Computed values

When hcp Ag (space group P6₃/mmc, no. 194) is calculated with HSEsol, the electronic density of states near the Fermi level (within about 0.4 eV) is 0.242 states/eV per atom. We ran HSE06 on a S dopant on an O site (S_O) (site 2 of 2) in hexagonal BaFeO₃ (1 in 18) (remark: doubtful: the cells may differ in a second way, such as a distortion that only some of them made, so their differences needn't come from the stated change) and found that its electronic density of states near the Fermi level (within about 0.4 eV) is 0.014 states/eV per atom, its net spin magnetisation per cell is 22 μB and its largest local spin magnetic moment μ_spin is 3.949 μB. We ran HSE06 on a neutral Ni-on-Cu antisite defect (Ni_Cu) in CoNiCuSi (space group F4̄3m, no. 216) (32-atom cell) and found that its electronic density of states near the Fermi level (within about 0.4 eV) is 0.310 states/eV per atom, its spin polarization ratio near the Fermi energy is -19.09 % and its largest local spin magnetic moment μ_spin is 1.752 μB. We ran r2SCAN on a neutral C vacancy (site 2 of 5) in NbW3MoC5 (space group P3m1) (40-atom cell) and found that its electronic density of states near the Fermi level (within about 0.4 eV) is 0.267 states/eV per atom.